Calculated properties

ZrTl<sub>2</sub>Br<sub>5</sub>I [I4mm] | HSE06 | theoretical smallest direct gap 3.377 eV